{"formula": "gallium zinc oxide (amorphous, 1 Ga per 1 Zn)", "case": "O atom (of a hydroxyl; neighbours Zn at 1.96 Å (which has 4 O), Zn at 2.01 Å (4 O), Zn at 2.09 Å (4 O); H at 0.974 Å; 0.97 Å from the defect) at an O vacancy holding two H (charge +2; as one H on metal and a hydroxyl; the missing O was bonded to 2 Ga and 1 Zn; nearest metals Ga at 1.8 Å, Zn at 2.2 Å, Ga at 2.9 Å, Zn at 3.1 Å and Ga at 3.2 Å)", "xc": "r²SCAN", "remark": "such values missed their lab check; a learned potential made the glass; the sign means little, as η is near 1", "oxygen-17 quadrupolar coupling C_Q [MHz]": -5.55, "quadrupolar asymmetry parameter η_Q": 0.96}
{"formula": "amorphous Ga-Zn oxide (Ga:Zn = 1:5)", "case": "O atom (bonded to 1 Ga and 2 Zn at 1.81 to 1.99 Å), defect-free, quenched sample 7", "xc": "r²SCAN", "remark": "such values missed their lab check; a learned potential made the glass", "oxygen-17 quadrupolar coupling C_Q [MHz]": 3.88, "quadrupolar asymmetry parameter η_Q": 0.68}
{"formula": "amorphous phase of In-Ga-Zn-O with 3:1:1 cation stoichiometry", "case": "O atom (bonded to 2 In and 1 Zn; 3.82 Å from the defect) at an O vacancy (charge 0; the missing O was bonded to 3 In and 1 Zn; nearest metals In at 2.0 Å, In at 2.1 Å, Zn at 2.5 Å, In at 2.7 Å and Zn at 2.9 Å)", "xc": "LAK on r²SCAN geometries", "remark": "such values missed their lab check; a learned potential made the glass; it may ionize in a larger cell", "oxygen-17 quadrupolar coupling C_Q [MHz]": 5.57}
{"formula": "amorphous InGaZnO4 quenched at 3 K/ps", "case": "O atom (bonded to 2 In, 1 Ga and 1 Zn; 2.73 Å from the defect) at an O vacancy holding two H (charge +2; as one H on metal and a hydroxyl; the missing O was bonded to 2 In and 2 Zn; nearest metals In at 2.1 Å, In at 2.1 Å, Zn at 2.2 Å, Zn at 2.5 Å and Ga at 3.4 Å)", "xc": "LAK on r²SCAN geometries", "remark": "such values missed their lab check; a learned potential made the glass", "oxygen-17 quadrupolar coupling C_Q [MHz]": -2.79}
{"formula": "amorphous In-Ga oxide (In:Ga = 2:1)", "case": "O atom (bonded to 3 Ga; 2.74 Å from the defect) at an O vacancy holding one H (charge -1; as H on metal; the missing O was bonded to 2 In and 2 Ga; nearest metals In at 1.9 Å, Ga at 1.9 Å, Ga at 2.1 Å, In at 2.6 Å and Ga at 3.5 Å)", "xc": "LAK on r²SCAN geometries", "remark": "such values missed their lab check; a learned potential made the glass; metals trap two of the electrons, and in HSE06 such forms are almost never as stable as charge +1", "oxygen-17 quadrupolar coupling C_Q [MHz]": 4.81}
{"formula": "indium zinc oxide (amorphous, 1 In per 5 Zn)", "case": "O atom (bonded to 1 In and 2 Zn; to 1 In and 3 Zn without the defect; 3.32 Å from the defect) at interstitial H (charge -1; as a hydroxyl; nearest metals Zn at 2.0 Å, Zn at 2.3 Å, Zn at 2.5 Å, Zn at 2.5 Å and Zn at 2.8 Å)", "xc": "HSE06 on r²SCAN geometries", "remark": "such values missed their lab check; a learned potential made the glass; it may ionize in a larger cell; metals trap two of the electrons, and in HSE06 such forms are almost never as stable as charge +1", "oxygen-17 quadrupolar coupling C_Q [MHz]": 4.18}
{"formula": "indium zinc oxide (amorphous, 2 In per 1 Zn)", "case": "O atom (bonded to 3 In and 1 Zn; 3.62 Å from the defect) at an O vacancy holding one H (charge +1; as H on metal; the missing O was bonded to 1 In and 2 Zn; nearest metals Zn at 1.9 Å, In at 1.9 Å, Zn at 2.4 Å, In at 3.4 Å and In at 3.5 Å)", "xc": "r²SCAN", "remark": "such values missed their lab check; a learned potential made the glass; the sign means little, as η is near 1", "oxygen-17 quadrupolar coupling C_Q [MHz]": 0.97, "quadrupolar asymmetry parameter η_Q": 0.97}
{"formula": "amorphous phase of In-Ga-Zn-O with 1:3:6 cation stoichiometry", "case": "O atom (bonded to 2 Ga and 1 Zn; to 2 Ga and 2 Zn without the defect; 2.72 Å from the defect) at an O vacancy (charge +2; the missing O was bonded to 2 Ga and 2 Zn; nearest metals Zn at 2.1 Å, Ga at 2.5 Å, Zn at 2.5 Å, Ga at 3.3 Å and Ga at 3.3 Å)", "xc": "HSE06 on r²SCAN geometries", "remark": "such values missed their lab check; a learned potential made the glass; includes a lasting rearrangement of the glass", "oxygen-17 quadrupolar coupling C_Q [MHz]": -4.31}
{"formula": "amorphous phase of In-Ga-Zn-O with 10:1:1 cation stoichiometry", "case": "O atom (neighbours In at 2.11 Å (which has 5 O), In at 2.15 Å (6 O), In at 2.23 Å (4 O), In at 2.38 Å (6 O); 1.89 Å from the defect) at an O vacancy (charge 0; the missing O was bonded to 3 In; nearest metals In at 2.1 Å, In at 2.2 Å, In at 2.8 Å, In at 3.6 Å and In at 3.6 Å)", "xc": "LAK on r²SCAN geometries", "remark": "such values missed their lab check; a learned potential made the glass; it may ionize in a larger cell; includes a lasting rearrangement of the glass", "oxygen-17 quadrupolar coupling C_Q [MHz]": 2.27, "quadrupolar asymmetry parameter η_Q": 0.78}
{"formula": "amorphous Ga2O3 (a-Ga2O3)", "case": "O atom (bonded to 3 Ga; 3.72 Å from the defect) at interstitial H (charge +1; as a hydroxyl; nearest metals Ga at 2.4 Å, Ga at 2.7 Å, Ga at 3.1 Å, Ga at 3.3 Å and Ga at 3.3 Å)", "xc": "r²SCAN", "remark": "such values missed their lab check; a learned potential made the glass", "oxygen-17 quadrupolar coupling C_Q [MHz]": 5.42, "quadrupolar asymmetry parameter η_Q": 0.50}
{"formula": "amorphous In-Ga-Zn oxide (In:Ga:Zn = 2:1:2)", "case": "O atom (bonded to 1 In, 1 Ga and 2 Zn; 3.54 Å from the defect) at interstitial H (charge -1; as a hydroxyl; nearest metals In at 2.7 Å, Zn at 2.7 Å, Zn at 2.7 Å, Ga at 2.9 Å and Zn at 3.0 Å)", "xc": "HSE06 on r²SCAN geometries", "remark": "such values missed their lab check; a learned potential made the glass; metals trap two of the electrons, and in HSE06 such forms are almost never as stable as charge +1; includes a lasting rearrangement of the glass", "oxygen-17 quadrupolar coupling C_Q [MHz]": -2.76}
{"formula": "gallium zinc oxide (amorphous, 5 Ga per 1 Zn)", "case": "O atom (bonded to 3 Ga; 2.44 Å from the defect) at interstitial H (charge -1; as H on metal; nearest metals Ga at 1.7 Å, Ga at 1.8 Å, Ga at 2.8 Å, Ga at 3.0 Å and Ga at 3.6 Å)", "xc": "HSE06 on r²SCAN geometries", "remark": "such values missed their lab check; a learned potential made the glass; usually not the lowest form at this charge; includes a lasting rearrangement of the glass", "oxygen-17 quadrupolar coupling C_Q [MHz]": 5.49}